Calculated properties

## amorphous SiO$_{2}$ surface with an OH density of 4.1 nm⁻², acetone adsorbed, supercell area of 1.45 nm²
r2SCAN+rVV10 results
remark: one patch of a glass that a learned potential made; the slab has a lower form
change in the cell's dipole moment on adsorption (positive if its positive end points outward): -0.06 e Å
adsorption-energy ZPE correction: 0.08 eV
harmonic adsorption entropy at 250 °C and 1 bar: -177 J/(mol K)